Calculated properties

* Zr$_3$Cu$_2$Pd$_2$Si$_2$ (space group Amm2, #38): DFT-LDA (remark: doubtful: it includes the strain energy of another functional's geometry) E$_{mix}$ (ref. Zr$_3$Cu$_4$Si$_2$ and Zr$_3$Pd$_4$Si$_2$, both P31m) -41.78 meV/atom
* MoSSe (space group Cm, #8), neutral vacancy on the S sublattice (site 1 of 3), 27-atom cell, μ$_i$ = μ$_i$(pure element): DFT-LDA (remark: doubtful: it includes the strain energy of another functional's geometry) ΔE$_f$ 3.27 eV